Calculated properties

Ta2HfC3 (P-3m1, no. 164) by DFT-PBE -> enthalpy of formation -0.8 eV per atom
Na4K4O2I3Cl (Amm2, no. 38) by DFT-r2SCAN -> enthalpy of formation -1.5 eV per atom
Hf3CoRu2B3 (Amm2) by PW91 (remark: doubtful: it includes the strain energy of another functional's geometry) -> enthalpy of formation -0.7 eV per atom
Bi2YLaSe4 (P4/mmm, no. 123) by PET-OMat-S (machine-learned potential) -> enthalpy of formation -0.9 eV per atom
InGaO3 (Cm) by PBE+D3(BJ) (remark: doubtful: it includes the strain energy of another functional's geometry) -> enthalpy of formation -1.6 eV per atom
TaP (I4_1md, no. 109) by DFT-PBEsol -> enthalpy of formation -1.0 eV per atom
Li2SiGeTa2O10 (C2, no. 5) by DFT (LDA) (remark: doubtful: it includes the strain energy of another functional's geometry) -> enthalpy of formation -2.8 eV per atom
SrLi4B2O6 (P4_2/mnm, no. 136) by DFT-PBE -> enthalpy of formation -2.5 eV per atom